According to r2SCAN+D3(BJ), I replacing Te (site 5 of 5) in Bi2Sb2STe5 in Cm (on 1 of 15 sublattice sites) (remark: doubtful) has a substitutional energy of 0.10 eV.